Relaxed structures from a DFT study of interstitial F at the As core of the Lomer edge dislocation in GaAs (F-43m)

They can include metastable forms and reference structures, such as a clean host or a free molecule. Learned potentials proposed many of the starting structures, and made any amorphous part.

The defect in the dipole's cell (As280FGa280, net moment 0.2 μB), relaxed in r2SCAN:
561
Lattice="19.9079 -20.1493 -2.0116 19.9108 20.1493 1.9971 0 0 16.0337" pbc="T T T"
Ga 19.96 -17.993 -0.002
As 22.056 -16.56 -0.011
As 18.111 -16.469 -0.019
Ga 24.437 -12.287 -0.012
Ga 20.452 -12.241 -0.012
Ga 16.551 -12.14 -0.007
Ga 12.634 -11.975 -0.006
As 26.513 -10.892 -0.012
As 18.537 -10.751 -0.009
As 22.463 -10.808 -0.012
As 10.616 -10.67 -0.004
As 14.642 -10.674 -0.008
Ga 8.623 -6.673 -0.002
Ga 12.6 -6.673 -0.007
Ga 16.505 -6.563 -0.008
Ga 20.376 -6.476 -0.009
Ga 24.382 -6.474 -0.013
Ga 28.464 -6.4 -0.024
Ga 32.569 -6.385 -0.015
As 10.613 -5.364 -0.004
As 6.717 -5.224 -0.002
As 14.507 -5.223 -0.006
As 18.361 -5.036 -0.008
As 22.323 -5.027 -0.008
As 26.355 -4.985 -0.013
As 34.687 -4.982 -0.011
As 30.501 -4.892 -0.018
Ga 9.392 -1.241 -0.005
Ga 11.827 -1.242 -0.002
Ga 5.542 -0.823 -0.001
Ga 15.679 -0.823 -0.006
Ga 1.525 -0.738 0.002
Ga 19.697 -0.742 -0.007
Ga 23.735 -0.699 -0.007
Ga 37.299 -0.694 -0.006
Ga 27.809 -0.626 -0.014
Ga 33.243 -0.612 -0.018
As 32.776 -2.123 1.889
As 19.563 -19.392 1.996
Ga 18.316 -15.074 1.995
Ga 22.267 -15.138 1.994
As 20.347 -13.655 1.994
As 24.355 -13.738 1.993
As 16.479 -13.516 1.996
Ga 18.539 -9.359 1.995
Ga 22.464 -9.365 1.994
Ga 26.503 -9.401 1.992
Ga 10.614 -9.328 2
Ga 14.633 -9.33 1.996
As 8.603 -8.014 2.002
As 12.626 -8.014 1.998
As 16.584 -7.93 1.996
As 20.477 -7.899 1.995
As 24.469 -7.93 1.994
As 28.506 -7.889 1.99
Ga 10.608 -4.032 2
Ga 6.832 -3.862 2.003
Ga 14.387 -3.863 1.997
Ga 18.164 -3.625 1.997
Ga 22.133 -3.595 1.997
Ga 26.209 -3.522 1.988
Ga 34.833 -3.522 1.995
Ga 30.488 -3.384 1.99
As 8.784 -2.516 1.998
As 12.437 -2.518 2.003
As 5.109 -2.214 2.003
As 16.113 -2.214 1.999
As 20.05 -2.147 1.997
As 24.054 -2.116 1.998
As 36.975 -2.095 2.01
As 28.204 -2.05 1.962
Ga 8.186 1.906 2
Ga 13.044 1.906 2.001
Ga 4.06 2.1 2.002
Ga 17.179 2.096 1.999
Ga 21.197 2.146 2
Ga 25.137 2.197 2.02
Ga 28.795 2.696 1.992
Ga 32.298 2.668 1.982
As 10.618 3.101 2
As 6.247 3.464 1.999
As 14.991 3.459 2.002
As 19.099 3.581 2
As 23.075 3.637 1.999
As 26.768 3.939 1.991
As 34.313 3.935 1.986
As 30.553 4.267 1.995
Ga 8.603 7.713 1.999
Ga 12.633 7.713 2
Ga 16.706 7.86 2
Ga 20.697 7.897 2
Ga 24.592 8.009 1.997
Ga 28.513 8.169 1.996
As 10.617 9.235 2
As 14.629 9.258 2
As 18.684 9.332 2
As 22.605 9.396 1.998
As 26.504 9.471 1.997
Ga 24.63 13.586 1.997
Ga 16.754 13.678 1.997
Ga 20.756 13.678 2
As 18.809 15.128 2.003
As 22.774 15.112 1.998
Ga 35.995 2.23 2.066
Ga 19.96 -17.993 3.993
As 22.056 -16.56 3.999
As 18.112 -16.469 4.009
Ga 24.438 -12.286 3.998
Ga 20.452 -12.241 4.001
Ga 16.551 -12.14 3.999
Ga 12.634 -11.975 4.002
As 26.514 -10.89 3.998
As 18.537 -10.75 4
As 22.463 -10.808 3.999
As 10.616 -10.67 4.004
As 14.642 -10.674 4.001
Ga 8.623 -6.672 4.007
Ga 12.6 -6.672 4.001
Ga 16.505 -6.562 4
Ga 20.376 -6.476 3.999
Ga 24.388 -6.468 3.998
Ga 28.471 -6.395 3.998
Ga 32.558 -6.39 3.997
As 10.612 -5.363 4.004
As 6.717 -5.224 4.006
As 14.507 -5.223 4.003
As 18.361 -5.036 4.001
As 22.323 -5.027 4
As 26.359 -4.976 3.998
As 34.675 -4.981 3.996
As 30.507 -4.888 3.997
F 30.532 -1.622 3.993
Ga 9.395 -1.242 4.004
Ga 11.829 -1.243 4.006
Ga 32.327 -1.012 3.996
Ga 5.549 -0.822 4.006
Ga 15.679 -0.822 4.003
Ga 1.537 -0.731 4.007
Ga 19.698 -0.741 4.001
Ga 23.752 -0.683 4
Ga 27.965 -0.667 3.998
Ga 37.263 -0.607 3.994
As 7.748 0.525 4.003
As 13.482 0.522 4.006
As 3.68 0.698 4.006
As 17.558 0.693 4.003
As 21.592 0.745 4.002
As 25.664 0.804 4.001
As 35.389 0.888 3.994
As 31.786 1.349 3.997
As 29.289 1.386 3.998
Ga 10.618 4.63 4.005
Ga 6.409 4.908 4.004
Ga 14.828 4.905 4.005
Ga 18.882 5.005 4.004
Ga 22.851 5.051 4.002
Ga 26.683 5.306 3.999
Ga 34.374 5.302 3.995
Ga 30.537 5.572 3.997
As 8.586 6.209 4.005
As 12.652 6.208 4.005
As 16.793 6.405 4.005
As 20.813 6.474 4.004
As 24.666 6.632 4.001
As 28.525 6.834 3.999
As 32.541 6.843 3.996
Ga 10.614 10.742 4.003
Ga 14.636 10.751 4.003
Ga 18.677 10.78 4.004
Ga 22.6 10.79 4.002
Ga 26.508 10.817 4.001
As 16.67 12.218 4.004
As 24.556 12.217 4.001
As 12.627 12.264 4.002
As 20.66 12.25 4.003
Ga 22.965 16.526 4.002
Ga 18.987 16.569 4.008
As 21.081 18.006 4.004
Ga 35.995 2.231 5.921
As 19.543 -19.398 5.997
Ga 18.31 -15.077 6.011
Ga 22.264 -15.14 6.003
As 20.343 -13.658 6.008
As 24.352 -13.74 6.002
As 16.481 -13.51 6.007
Ga 18.538 -9.359 6.004
Ga 22.464 -9.365 6.004
Ga 26.502 -9.401 6.004
Ga 10.614 -9.328 6.008
Ga 14.632 -9.33 6.005
As 8.603 -8.014 6.011
As 12.625 -8.014 6.006
As 16.583 -7.93 6.005
As 20.477 -7.899 6.004
As 24.469 -7.93 6.003
As 28.506 -7.889 6.006
Ga 10.608 -4.032 6.008
Ga 6.832 -3.862 6.011
Ga 14.387 -3.862 6.006
Ga 18.164 -3.624 6.004
Ga 22.133 -3.594 6.002
Ga 26.21 -3.521 6.008
Ga 34.833 -3.522 5.996
Ga 30.489 -3.386 6.006
As 8.784 -2.516 6.006
As 12.437 -2.518 6.011
As 5.108 -2.214 6.009
As 16.113 -2.213 6.007
As 20.05 -2.147 6.005
As 24.055 -2.116 6.001
As 36.975 -2.095 5.978
As 28.205 -2.05 6.034
Ga 8.186 1.906 6.008
Ga 13.044 1.906 6.009
Ga 4.06 2.1 6.01
Ga 17.179 2.096 6.007
Ga 21.196 2.146 6.003
Ga 25.137 2.197 5.982
Ga 28.795 2.696 6.004
Ga 32.298 2.668 6.011
As 10.618 3.101 6.009
As 6.247 3.465 6.008
As 14.991 3.46 6.01
As 19.099 3.581 6.008
As 23.075 3.637 6.006
As 26.768 3.939 6.007
As 34.313 3.935 6.004
As 30.553 4.267 5.999
Ga 8.603 7.715 6.009
Ga 12.632 7.715 6.009
Ga 16.705 7.861 6.009
Ga 20.697 7.897 6.007
Ga 24.592 8.009 6.005
Ga 28.513 8.169 6.001
As 10.617 9.237 6.009
As 14.628 9.26 6.009
As 18.683 9.332 6.009
As 22.605 9.396 6.006
As 26.504 9.471 6.004
Ga 24.63 13.587 6.005
Ga 16.749 13.683 6.008
Ga 20.756 13.676 6.007
As 18.809 15.126 6.006
As 22.773 15.112 6.005
As 32.774 -2.124 6.104
Ga 19.94 -18.004 8.004
As 22.038 -16.566 8.005
As 18.069 -16.505 8.005
Ga 24.435 -12.288 8.007
Ga 20.45 -12.243 8.012
Ga 16.55 -12.137 8.01
Ga 12.633 -11.974 8.012
As 26.512 -10.892 8.008
As 22.461 -10.809 8.009
As 10.615 -10.669 8.013
As 14.64 -10.672 8.01
As 18.536 -10.75 8.01
Ga 8.623 -6.672 8.015
Ga 12.599 -6.672 8.01
Ga 16.505 -6.561 8.009
Ga 20.376 -6.475 8.008
Ga 24.383 -6.472 8.009
Ga 28.464 -6.399 8.019
Ga 32.569 -6.385 8.009
As 10.612 -5.363 8.013
As 6.717 -5.224 8.015
As 14.507 -5.223 8.011
As 18.361 -5.035 8.009
As 22.323 -5.027 8.007
As 26.356 -4.984 8.008
As 34.687 -4.981 8.003
As 30.501 -4.892 8.014
Ga 9.392 -1.242 8.012
Ga 11.827 -1.242 8.014
Ga 5.542 -0.823 8.014
Ga 15.679 -0.823 8.011
Ga 1.525 -0.738 8.012
Ga 19.697 -0.742 8.009
Ga 23.736 -0.699 8.007
Ga 37.299 -0.694 7.994
Ga 27.809 -0.625 8.011
Ga 33.242 -0.612 8.01
As 7.743 0.524 8.011
As 13.482 0.522 8.014
As 3.669 0.695 8.012
As 17.557 0.693 8.011
As 21.59 0.746 8.009
As 25.623 0.824 8.005
As 35.432 0.851 7.964
As 29.28 1.341 8.001
As 31.769 1.342 8.009
Ga 10.617 4.63 8.014
Ga 6.407 4.908 8.013
Ga 14.827 4.904 8.013
Ga 18.882 5.004 8.012
Ga 22.852 5.051 8.008
Ga 26.679 5.309 8.009
Ga 34.379 5.309 7.999
Ga 30.537 5.574 7.999
As 8.584 6.208 8.014
As 12.651 6.207 8.013
As 16.793 6.405 8.013
As 20.813 6.473 8.012
As 24.664 6.635 8.011
As 28.523 6.834 8.004
As 32.541 6.844 8.005
Ga 10.614 10.742 8.015
Ga 14.636 10.751 8.014
Ga 18.677 10.78 8.012
Ga 22.6 10.79 8.01
Ga 26.508 10.817 8.009
As 16.67 12.218 8.012
As 20.66 12.25 8.01
As 24.556 12.217 8.009
As 12.627 12.264 8.015
Ga 22.965 16.526 8.009
Ga 18.986 16.569 8.004
As 21.081 18.006 8.005
As 19.543 -19.4 10.012
Ga 18.29 -15.097 10.012
Ga 22.255 -15.145 10.01
As 20.328 -13.671 10.01
As 24.344 -13.745 10.009
As 16.476 -13.514 10.013
Ga 18.538 -9.357 10.012
Ga 22.463 -9.365 10.011
Ga 26.5 -9.406 10.015
Ga 10.613 -9.327 10.017
Ga 14.632 -9.327 10.013
As 8.603 -8.013 10.019
As 12.624 -8.013 10.015
As 16.583 -7.928 10.013
As 20.477 -7.898 10.012
As 24.469 -7.932 10.012
As 28.506 -7.895 10.017
Ga 10.609 -4.032 10.017
Ga 6.833 -3.863 10.02
Ga 14.388 -3.862 10.014
Ga 18.167 -3.624 10.013
Ga 22.139 -3.596 10.012
Ga 26.228 -3.525 10.009
Ga 34.824 -3.524 10.007
Ga 30.526 -3.381 10.002
As 8.784 -2.516 10.015
As 12.437 -2.517 10.02
As 5.108 -2.215 10.018
As 16.114 -2.214 10.015
As 20.054 -2.147 10.014
As 24.065 -2.117 10.012
As 36.98 -2.112 10.004
As 28.226 -2.026 10.013
As 32.827 -2.024 10.009
Ga 8.18 1.905 10.016
Ga 13.043 1.905 10.018
Ga 4.048 2.096 10.018
Ga 17.178 2.095 10.015
Ga 21.195 2.144 10.013
Ga 25.132 2.205 10.012
Ga 35.918 2.201 9.99
Ga 28.795 2.679 10.006
Ga 32.262 2.683 10.01
As 10.615 3.1 10.017
As 6.238 3.462 10.016
As 14.99 3.459 10.018
As 19.099 3.58 10.016
As 23.071 3.638 10.015
As 26.772 3.934 10.011
As 34.284 3.938 10.006
As 30.527 4.28 10.008
Ga 8.602 7.713 10.018
Ga 12.632 7.713 10.018
Ga 16.706 7.86 10.017
Ga 20.697 7.897 10.015
Ga 24.591 8.01 10.015
Ga 28.512 8.169 10.009
As 10.616 9.235 10.018
As 14.629 9.258 10.017
As 18.684 9.332 10.016
As 22.605 9.397 10.015
As 26.504 9.471 10.012
Ga 24.631 13.586 10.014
Ga 16.754 13.678 10.018
Ga 20.756 13.678 10.013
As 18.809 15.129 10.009
As 22.774 15.112 10.013
Ga 19.94 -18.004 12.021
As 22.038 -16.566 12.015
As 18.069 -16.505 12.018
Ga 24.433 -12.292 12.013
Ga 20.448 -12.245 12.01
Ga 16.549 -12.137 12.016
Ga 12.633 -11.975 12.018
As 26.509 -10.898 12.014
As 18.536 -10.75 12.015
As 22.459 -10.812 12.012
As 10.615 -10.669 12.021
As 14.639 -10.672 12.016
Ga 8.623 -6.672 12.024
Ga 12.6 -6.672 12.019
Ga 16.505 -6.561 12.018
Ga 20.377 -6.475 12.016
Ga 24.386 -6.471 12.015
Ga 28.471 -6.388 12.014
Ga 32.579 -6.387 12.014
As 10.613 -5.363 12.021
As 6.717 -5.224 12.023
As 14.508 -5.223 12.019
As 18.363 -5.035 12.017
As 22.325 -5.027 12.017
As 26.362 -4.979 12.015
As 34.687 -4.98 12.013
As 30.525 -4.863 12.014
Ga 9.392 -1.241 12.02
Ga 11.827 -1.242 12.023
Ga 5.541 -0.824 12.023
Ga 15.68 -0.823 12.019
Ga 1.526 -0.741 12.024
Ga 19.698 -0.743 12.018
Ga 23.737 -0.7 12.017
Ga 37.309 -0.697 12.011
Ga 27.826 -0.626 12.015
Ga 33.232 -0.626 12.013
As 7.741 0.523 12.02
As 13.482 0.522 12.023
As 3.667 0.694 12.023
As 17.558 0.692 12.02
As 21.592 0.745 12.018
As 25.628 0.819 12.018
As 35.423 0.827 12.01
As 29.284 1.345 12.014
As 31.772 1.344 12.013
Ga 10.616 4.628 12.021
Ga 6.402 4.905 12.021
Ga 14.827 4.903 12.022
Ga 18.882 5.003 12.02
Ga 22.85 5.052 12.019
Ga 26.681 5.305 12.016
Ga 34.374 5.306 12.012
Ga 30.528 5.576 12.014
As 8.581 6.205 12.021
As 12.65 6.205 12.021
As 16.793 6.404 12.022
As 20.812 6.474 12.02
As 24.666 6.632 12.018
As 28.518 6.839 12.015
As 32.536 6.84 12.012
Ga 10.617 10.739 12.023
Ga 14.638 10.749 12.022
Ga 18.68 10.778 12.021
Ga 22.6 10.792 12.018
Ga 26.508 10.816 12.018
As 16.673 12.215 12.021
As 24.557 12.216 12.018
As 12.629 12.263 12.022
As 20.66 12.252 12.018
Ga 22.967 16.525 12.017
Ga 18.997 16.556 12.016
As 21.081 18.004 12.015
As 19.543 -19.398 14.028
Ga 18.309 -15.077 14.013
Ga 22.263 -15.141 14.018
As 20.342 -13.659 14.014
As 24.35 -13.742 14.017
As 16.481 -13.511 14.019
Ga 18.538 -9.359 14.02
Ga 22.462 -9.368 14.016
Ga 26.5 -9.406 14.014
Ga 10.614 -9.328 14.025
Ga 14.632 -9.33 14.021
As 8.603 -8.014 14.028
As 12.625 -8.014 14.023
As 16.583 -7.93 14.021
As 20.477 -7.899 14.02
As 24.468 -7.933 14.017
As 28.505 -7.895 14.011
Ga 10.609 -4.032 14.026
Ga 6.833 -3.862 14.028
Ga 14.388 -3.862 14.023
Ga 18.167 -3.625 14.022
Ga 22.139 -3.597 14.021
Ga 26.228 -3.525 14.021
Ga 34.824 -3.524 14.019
Ga 30.526 -3.381 14.027
As 8.784 -2.516 14.024
As 12.437 -2.517 14.028
As 5.109 -2.215 14.027
As 16.114 -2.214 14.024
As 20.054 -2.147 14.023
As 24.065 -2.117 14.021
As 36.98 -2.112 14.018
As 28.226 -2.027 14.018
As 32.828 -2.024 14.017
Ga 8.18 1.905 14.025
Ga 13.043 1.905 14.026
Ga 4.047 2.096 14.028
Ga 17.178 2.095 14.024
Ga 21.195 2.144 14.023
Ga 25.132 2.205 14.024
Ga 35.918 2.201 14.03
Ga 28.796 2.679 14.023
Ga 32.262 2.683 14.017
As 10.615 3.099 14.025
As 6.238 3.462 14.025
As 14.991 3.459 14.027
As 19.099 3.58 14.025
As 23.071 3.638 14.023
As 26.772 3.934 14.02
As 34.284 3.938 14.018
As 30.527 4.279 14.02
Ga 8.602 7.71 14.025
Ga 12.633 7.711 14.025
Ga 16.707 7.858 14.026
Ga 20.698 7.896 14.025
Ga 24.591 8.01 14.021
Ga 28.512 8.169 14.022
As 10.617 9.232 14.025
As 14.63 9.256 14.025
As 18.685 9.331 14.025
As 22.604 9.398 14.022
As 26.504 9.471 14.023
Ga 24.631 13.586 14.022
Ga 16.756 13.678 14.024
Ga 20.759 13.675 14.024
As 18.812 15.125 14.023
As 22.774 15.112 14.022
As 7.743 0.524 16.029
As 13.482 0.522 16.031
As 3.669 0.695 16.033
As 17.557 0.693 16.029
As 21.59 0.746 16.028
As 25.623 0.824 16.03
As 29.28 1.341 16.028
As 31.769 1.341 16.018
Ga 10.617 4.628 16.029
Ga 6.406 4.906 16.029
Ga 14.828 4.904 16.03
Ga 18.883 5.004 16.029
Ga 22.852 5.051 16.03
Ga 26.679 5.309 16.023
Ga 34.378 5.309 16.025
Ga 30.537 5.574 16.029
As 8.584 6.206 16.029
As 12.652 6.206 16.03
As 16.794 6.404 16.03
As 20.813 6.473 16.029
As 24.664 6.635 16.025
As 28.523 6.834 16.026
As 32.541 6.844 16.019
Ga 10.617 10.739 16.028
Ga 14.638 10.749 16.028
Ga 18.68 10.778 16.029
Ga 22.6 10.791 16.028
Ga 26.508 10.817 16.027
As 16.673 12.215 16.028
As 24.556 12.217 16.027
As 12.629 12.263 16.028
As 20.661 12.251 16.029
Ga 22.967 16.525 16.027
Ga 18.997 16.557 16.03
As 21.081 18.004 16.027
As 35.433 0.851 16.056
